Simulation summary

compound, space group, case, method, remark, result
single layer of SnS-type GeSe, -, "biaxial strain ε = +4%, relaxation started from a polar configuration", r²SCAN+rVV10, not checked against measurements, "2D stress σ along the armchair direction (σ > 0 for tension) 1.14 N/m; stress along the zig-zag direction (2D, positive for tension) 2.16 N/m"
wurtzite GaN, -, "Ge replacing N, charge state -1", r2SCAN meta-GGA, -, mean Bader charge on 4 Ga atoms at 2.2 Å from the defect centre 1.25 e; net Bader charge of one gallium atom located 3.2 Å from the centre of the defect 1.62 e; mean Bader charge on 10 N atoms at 3.3 Å from the defect centre -1.61 e
half-Heusler PtMgSb, -, -, PBEsol + Boltzmann transport with electron-phonon scattering, the same calculation in r2SCAN missed its lab check on Hall coefficients for a constant mean free path, ordinary low-field Hall coefficient RH at 295 K (negative for electrons) 1.88 ×10⁻¹⁰ m³/C; phonon-limited μH(295 K) 16 cm²/Vs
"otherwise H-covered Si(001)-2×1, with one Sn atom just under the site", -, "reaction SiH2Cl2(g) → SiH2Cl* + Cl* (dissociative adsorption) at the two atoms of one dimer (bare Si and bare Si), 2.36 nm² cell", transition-state theory on rev-vdW-DF2//r²SCAN+rVV10, r2SCAN+rVV10 missed its lab check on barriers, "log k (base 10, s⁻¹) referenced to the adsorbed state, T = 800 °C 11.3; log k (base 10, s⁻¹) referenced to the adsorbed state, T = 1000 °C 11.4"
clean (110) surface of RuAl, -, "C atom (bonded to 2 H and 2 C; one of 2 alike) of intact adsorbed (benzene)(1,3-cyclohexadiene)ruthenium, adsorbate coverage of 1.00 per nm²", RPBE ΔSCF on r²SCAN+rVV10 geometries, "not checked against measurements; partly dissociated, with a bond stretched by over 18%; at best metastable, as a reacted form is lower; the hole is probably overscreened in this small cell; a charge-transfer final state, so the main line may lie higher", "core-level C 1s binding-energy shift (relative to C bonded to 2 H and 2 C in gaseous Ru(C6H6)(chd), after adding the adsorbate-free surface's work function) 0.36 eV"
Ir(111): cyclo[CH(CH3)CH2CH2CH2CH2]* → cyclo[C(CH3)CH2CH2CH2CH2]* + H*, -, -, harmonic transition-state theory on RPBE//rev-vdW-DF2, -, log10 of the reverse reaction rate per site in s⁻¹ at unit coverages and 300 °C 7.6; log10 of the probability of reaction per surface impingement from the gas at 300 °C -17.3
the sublimation 1/2 Al2(dmae)2(Me)4(s) → AlC6H16NO(g), -, "molecular crystal, space group Pccn, 4 formula units per primitive cell, hypothetical packing copied from the In analogue", r²SCAN+rVV10//rev-vdW-DF2, the same calculation in rev-vdW-DF2 missed its lab check on differences between like compounds, static-lattice sublimation energy 140.1 kJ mol⁻¹; sublimation enthalpy ΔH_sub at 298 K 134.2 kJ mol⁻¹
"cation–anion codoped Pca2₁ ZrO2 (Nb on 6.25% of cation sites, N on 3.12% of anion sites)", -, "zero stress, single Zr30Nb2O62N2 SQS, single domain, axis 1 ∥ long axis, axis 3 ∥ P (fluorite reference)", DFT-LDA, not checked against measurements, elastic tensor component C44 86 GPa; elastic tensor component C55 92 GPa; elastic tensor component C66 128 GPa
a free-standing (101) film of 6 cation layers cut from tetragonal (P42/nmc) HfO2, -, "indexed on a 3.6 × 3.6 × 5.2 Å cell, bare, doped with 2 Y for Hf and 1 O vacancy per 45 Å² cell, dopants in the outermost cation layer", r²SCAN+rVV10, not checked against measurements; the doped film is only metastable, solution energy E_sol with respect to C-type Y2O3 and monoclinic HfO2 -0.895 eV per Y; change in E_vac(dopant side) − E_vac(far side) due to doping -0.11 eV
quartz (SiO2), P3_221, "Ag in an interstitial position, charge 0, spin 1/2, about C2 symmetry, nucleus: O with 2 Si at 1.63 to 1.64 Å and 1 Ag at 2.36 Å, 2.36 Å from the atom with the most spin, mean of 2 alike", PBEsol on HSE06 geometries, this charge is never the stable one, isotropic hyperfine parameter a for ¹⁷O -28.4 MHz; electron–nuclear dipolar coupling constant T for ¹⁷O (A∥ = A_iso + 2T) -2.19 MHz; ¹⁷O CQ -5.11 MHz; ∫(ρ↑ − ρ↓) dV over the atom's Voronoi cell 0.022 electrons
gas-phase reaction Hf(NH2)4 → Hf(NH2)3 + NH2, -, -, CCSD(T)//PBE0-D3(BJ), not checked against measurements, bond dissociation energy at 298 K (as an enthalpy) 439.9 kJ mol⁻¹
reaction Ru(Me-amd)2(CO)2(g) + 5 CH3CH2OH(g) → Ru(s) + 5 CH3CHO(g) + 2 CH2CO(g) + 2 N2(g) + 6 CH4(g), -, "Me-amd: N,N'-dimethylacetamidinate", optB88-vdW//rev-vdW-DF2, "this method missed its lab check, putting depositions too far uphill", reaction energy (electronic) 2.17 eV; ΔG at 200 °C with each gas at 1 bar -5.20 eV; ΔG at 300 °C with each gas at 1 bar -6.50 eV; ΔG at 400 °C with each gas at 1 bar -7.79 eV
first intermediate (INT1) of HF-promoted hydrolytic Si–N scission in the SiN_x model cluster Si(NH2)3-N(SiH3)2 in water, -, "3 further explicit waters, etchant at 1 mol/L, associative path; at this point: adduct", ωB97M-V/SMD//B3LYP-D4, -, Si–N(leaving group) Wiberg bond index 0.64; q_IAO(central Si) 1.70 e; net atomic charge of the leaving N from IAO population analysis -1.34 e; Si-O Wiberg bond order (new bond) 0.45
isolated neutral Ni–W atom pair, -, "lowest state found, referenced to the free atoms", scalar-relativistic ωB97M-V, not checked against measurements, V(r = 0.35 Å) 7390.3 eV; V(r = 0.4 Å) 4973.9 eV; V(r = 0.45 Å) 3464.3 eV; V(r = 0.5 Å) 2480.4 eV; V(r = 0.6 Å) 1326.6 eV; V(r = 0.7 Å) 716.1 eV
clean W(110) surface, -, "reaction aniline → NHPh* + H* (by N-H scission), 1.13 nm² supercell, gas pressure 10 Pa", transition-state theory on rev-vdW-DF2//r²SCAN+rVV10, this method missed its lab check on sticking probabilities, "kB T² d ln k/dT for the reaction from the adsorbed state at 250 °C 0.73 eV; log10 of the forward rate constant from the adsorbed state (s⁻¹) at 250 °C 6.4; lg(k_rev/s⁻¹), T = 250 °C 3.0; log10 of the reactive sticking coefficient at 250 °C 0.0"
"Al0.67Sc0.33N (wurtzite), B content 8.33% of cation sites", -, "-2% biaxially strained (0001) film, disorder represented by a single Al28Sc16B4N48 SQS, concerted polarization flip through the flat-layered hexagonal structure", HSE06 on r²SCAN+rVV10 geometries, not checked against measurements, polarization switching barrier 297.7 meV per formula unit